r2SCAN+rVV10 run on Pca2₁ ZrO2 with 3.12% Sr on cation sites, compensated by vacancies on 1.56% of O sites, (111)-oriented film at +3% biaxial strain, single Zr31SrO63 special quasirandom structure, lowest unconstrained polarization-switching path found for 32 formula units finished: volume per cation site (TS) = 35.03 Å^3, calculated VBM–CBM gap (at the transition state) = 4.14 eV
r2SCAN+rVV10 run on scandium-doped tetragonal ZrO2 (P42/nmc), 6.25% of cation sites, with O vacancies on 1.56% (compensating) plus 3.12% (uncompensated) of O sites, fully relaxed Zr30Sc2O61 supercell, one special quasi-random structure finished: cell volume normalised by the number of cation sites = 33.26 Å^3
r2SCAN+rVV10 run on Pca2₁ Hf0.5Zr0.5O2 with 3.12% Mn on cation sites, compensated by vacancies on 1.56% of O sites, unstressed, one Zr16Hf15MnO63 SQS, uniform polarization inversion, polar → tetragonal → reversed polar finished: volume per cation site (TS) = 33.54 Å^3, calculated VBM–CBM gap (at the transition state) = 2.42 eV
r2SCAN+rVV10 run on B-substituted wurtzite GaN (4.17% cation-site substitution), (0001) thin film, in-plane biaxial strain +1%, one Ga46B2N48 quasirandom supercell, homogeneous ferroelectric switching along the path through the planar h-BN-like configuration finished: volume per cation site (TS) = 22.11 Å^3, c/a ratio in the transition-state geometry = 1.584, calculated VBM–CBM gap (at the transition state) = 2.43 eV
r2SCAN+rVV10 run on Sc-substituted wurtzite AlN (8.33% cation-site substitution), (0001) thin film, in-plane biaxial strain -2%, one Al44Sc4N48 quasirandom supercell, homogeneous ferroelectric switching along the path through the planar h-BN-like configuration finished: volume per cation site (TS) = 18.60 Å^3, c/a ratio in the transition-state geometry = 1.472, calculated VBM–CBM gap (at the transition state) = 3.08 eV
r2SCAN+rVV10 run on Ce-doped polar orthorhombic ZrO2 (Pca2₁) with Ce on 6.25% of cation sites, (001) epitaxial film, -2% biaxial strain, alloy modeled by one Zr30Ce2O64 SQS finished: cell volume normalised by the number of cation sites = 33.48 Å^3, average anion off-centring along the polar direction, relative to the fluorite sites = 0.294 angstrom, σin-plane, mean (+ tensile, − compressive) = -9.5 GPa
r2SCAN+rVV10 run on zinc blende GaN with Sb on 25% of the cation sites, stress-free, one quasi-random Ga36Sb12N48 cell finished: cell volume normalised by the number of cation sites = 25.25 Å^3
r2SCAN+rVV10 run on HfO2 (Pbcn, SG 60) with gadolinium at 6.25% of cation sites, charge neutrality being kept by oxygen vacancies at 1.56% of oxygen sites, fully relaxed Hf30Gd2O63 supercell, one special quasi-random structure finished: cell volume normalised by the number of cation sites = 36.36 Å^3
r2SCAN+rVV10 run on polar o-ZrO2 co-doped on the cation sublattice with La (3.12%) and Ta (3.12%), fully relaxed Zr30LaTaO64 supercell, one special quasi-random structure finished: cell volume normalised by the number of cation sites = 34.20 Å^3, average anion off-centring along the polar direction, relative to the fluorite sites = 0.284 angstrom
r2SCAN+rVV10 run on wurtzite AlN with Lu on 16.7% of the cation sites, stress-free, one quasi-random Al40Lu8N48 cell, uniform polarization reversal through the layered hexagonal structure finished: volume per cation site (TS) = 21.36 Å^3, c/a ratio in the transition-state geometry = 1.274, calculated VBM–CBM gap (at the transition state) = 2.75 eV
r2SCAN+rVV10 run on sphalerite-type ZnO with Li and Ga occupying 8.33% and 8.33% of the cation sublattice, respectively, fully relaxed Zn40Li4Ga4O48 supercell, one special quasi-random structure finished: cell volume normalised by the number of cation sites = 23.08 Å^3
r2SCAN+rVV10 run on wurtzite GaN with Sc on 50% of the cation sites, with the dopants confined to every second basal plane, stress-free, Ga24Sc24N48 cell finished: cell volume normalised by the number of cation sites = 25.60 Å^3, c-to-a ratio = 1.556, average internal structural parameter u = 0.3898
r2SCAN+rVV10 run on P42/nmc tetragonal HfO2, Sc on 6.25% of cation sites, compensating O vacancies on 1.56% of O sites, epitaxially strained to the (111) plane of the polar phase at 0% biaxial strain, in its own lowest-energy orientation, single Hf30Sc2O63 SQS (remark: the tetragonal cell is distorted, and is tetragonal only on average) finished: cell volume normalised by the number of cation sites = 33.25 Å^3, σin-plane, mean (+ tensile, − compressive) = 1.8 GPa
r2SCAN+rVV10 run on antipolar orthorhombic (Pbca) Hf0.5Zr0.5O2 with Ca on 9.38% of the cation sites and compensating vacancies on 4.69% of the O sites, stress-free, one quasi-random Zr15Hf14Ca3O61 cell finished: cell volume normalised by the number of cation sites = 33.79 Å^3
r2SCAN+rVV10 run on monoclinic ZrO2, space group P21/c, doped with indium (6.25% of cation sites) and containing 1.56% compensating oxygen vacancies, epitaxially strained to the (111) plane of the polar phase at +2% biaxial strain, in its own lowest-energy orientation, single Zr30In2O63 SQS finished: cell volume normalised by the number of cation sites = 34.08 Å^3, σin-plane, mean (+ tensile, − compressive) = -2.0 GPa
r2SCAN+rVV10 run on Ge-doped polar orthorhombic ZrO2 (Pca2₁) with Ge on 6.25% of cation sites, (111)-oriented film at +1% epitaxial strain, biaxial, one Zr30Ge2O64 special quasirandom structure, uniform switching in which polar layers become spacers and vice versa finished: volume per cation site (TS) = 34.05 Å^3, calculated VBM–CBM gap (at the transition state) = 4.55 eV
r2SCAN+rVV10 run on Y-doped ferroelectric ZrO2 (Pca21, 12.5% cation substitution, 3.12% of O sites vacant for charge compensation) with dopants filling adjacent (001) cation planes one after another, σ = 0, Zr28Y4O62 supercell (remark: the polar phase is strongly distorted) finished: cell volume normalised by the number of cation sites = 34.40 Å^3, average anion off-centring along the polar direction, relative to the fluorite sites = 0.176 angstrom
r2SCAN+rVV10 run on tetragonal P42/nmc HfO2 with Ta substituting 12.5% of the cation sites and N substituting 6.25% of the anion sites, fully relaxed Hf28Ta4O60N4 supercell, one special quasi-random structure (remark: the tetragonal cell is distorted, and is tetragonal only on average) finished: cell volume normalised by the number of cation sites = 33.23 Å^3
r2SCAN+rVV10 run on hexagonal wurtzite GaN having Be on 12.5% of its cation sites and compensating vacancies on 4.17% of its N sites, 0 GPa, one Ga42Be6N46 quasirandom supercell, lowest of the unconstrained ferroelectric switching paths found, 48 formula units finished: volume per cation site (TS) = 22.53 Å^3, c/a ratio in the transition-state geometry = 1.645, calculated VBM–CBM gap (at the transition state) = 1.68 eV
r2SCAN+rVV10 run on polar orthorhombic (Pca21) Hf0.5Zr0.5O2 with Y on 6.25% of the cation sites and compensating vacancies on 1.56% of the O sites, (111) film at -1% biaxial strain, one quasi-random Hf15Zr15Y2O63 cell, lowest unconstrained path found for polarization reversal in 32 formula units finished: volume per cation site (TS) = 33.56 Å^3, calculated VBM–CBM gap (at the transition state) = 4.20 eV
r2SCAN+rVV10 run on tetragonal HfO2 (P42/nmc) with Si on 12.5% of cation sites in a layer-by-layer filling of adjacent cation planes normal to the polar phase's b axis, σ = 0, Hf28Si4O64 supercell finished: cell volume normalised by the number of cation sites = 32.01 Å^3
r2SCAN+rVV10 run on wurtzite GaN with Zn on 8.33% of the cation sites and Ti on 8.33% of the cation sites, stress-free, one quasi-random Ga40Zn4Ti4N48 cell finished: cell volume normalised by the number of cation sites = 22.88 Å^3, c-to-a ratio = 1.619, average internal structural parameter u = 0.3781
r2SCAN+rVV10 run on Pca2₁ Hf0.5Zr0.5O2 with 6.25% Al on cation sites, compensated by vacancies on 1.56% of O sites, (111)-oriented film at +2% biaxial strain, single Hf15Zr15Al2O63 special quasirandom structure, lowest unconstrained polarization-switching path found for 32 formula units finished: volume per cation site (TS) = 33.93 Å^3, calculated VBM–CBM gap (at the transition state) = 4.03 eV
r2SCAN+rVV10 run on antipolar orthorhombic (Pbca) HfO2 with Gd on 6.25% of the cation sites, Ce on 3.12% of the cation sites and compensating vacancies on 1.56% of the O sites, stress-free, one quasi-random Hf29Gd2CeO63 cell finished: cell volume normalised by the number of cation sites = 33.69 Å^3
r2SCAN+rVV10 run on Ti-doped polar orthorhombic HfO2 (Pca2₁) with Ti on 6.25% of cation sites, (111)-oriented film at +1% epitaxial strain, biaxial, one Hf30Ti2O64 special quasirandom structure, uniform switching in which polar layers become spacers and vice versa finished: volume per cation site (TS) = 34.72 Å^3, calculated VBM–CBM gap (at the transition state) = 3.80 eV
r2SCAN+rVV10 run on zinc blende GaN doped with 25% Er on the cation sites, fully relaxed Ga36Er12N48 supercell, one special quasi-random structure finished: cell volume normalised by the number of cation sites = 25.34 Å^3
r2SCAN+rVV10 run on polar o-HfO2 co-doped on the cation sublattice with La (6.25%) and Nb (6.25%), unstressed, one Hf28La2Nb2O64 SQS, uniform polarization inversion, polar → tetragonal → reversed polar (remark: the tetragonal structure is distorted) finished: volume per cation site (TS) = 34.00 Å^3, calculated VBM–CBM gap (at the transition state) = 3.70 eV
r2SCAN+rVV10 run on Zr-doped rocksalt Al0.75Sc0.25N with Zr on 12.5% of cation sites and charge-compensating cation vacancies on 4.17%, fully relaxed Al28Sc12Zr6N48 supercell, one special quasi-random structure finished: cell volume normalised by the number of cation sites = 19.39 Å^3
r2SCAN+rVV10 run on Yb-substituted wurtzite AlN (16.7% cation-site substitution), fully relaxed, one Al40Yb8N48 SQS, uniform switching through the layered hexagonal (P6_3/mmc) structure (remark: 4f levels left out) finished: volume per cation site (TS) = 21.50 Å^3, c/a ratio in the transition-state geometry = 1.278, calculated VBM–CBM gap (at the transition state) = 2.77 eV
r2SCAN+rVV10 run on Pca2₁ Hf0.5Zr0.5O2 with 6.25% Sm on cation sites, compensated by vacancies on 1.56% of O sites, fully relaxed Hf15Zr15Sm2O63 supercell, one special quasi-random structure finished: cell volume normalised by the number of cation sites = 34.00 Å^3, average anion off-centring along the polar direction, relative to the fluorite sites = 0.275 angstrom
r2SCAN+rVV10 run on ZB AlN:Ca (Ca on 18.8% of cation sites, compensating V_N on 6.25% of N sites), fully relaxed Al39Ca9N45 supercell, one special quasi-random structure finished: cell volume normalised by the number of cation sites = 23.26 Å^3
r2SCAN+rVV10 run on Pca2₁ Hf0.5Zr0.5O2 with 12.5% Ga on cation sites, compensated by vacancies on 3.12% of O sites, 0 GPa, one Hf14Zr14Ga4O62 quasirandom supercell, lowest of the unconstrained ferroelectric switching paths found, 32 formula units finished: volume per cation site (TS) = 33.13 Å^3, calculated VBM–CBM gap (at the transition state) = 4.00 eV